Within PET-OMAD-S (machine-learned potential), RbNbI6 (R-3, no. 148) is found to have a cell volume per atom of 38.5 Å^3/atom.